DFT results

Crystal & Case & Theory & Remark & A$_{iso}$(²⁹Si) [MHz] & ²⁹Si anisotropic hyperfine parameter b (with A∥ = a + 2b) [MHz] \\
\hline
Si & C$_{i}$–Al$_{Si}$ complex, charge 0, spin 1/2, about C2v symmetry, nucleus: Si with 4 Si at 2.34 to 2.36 Å, 5.26 Å from the atom with the most spin, mean of 4 alike & PBEsol on HSE06 geometries & the isotropic part lacks core polarization & -12.1 & -1.37 \\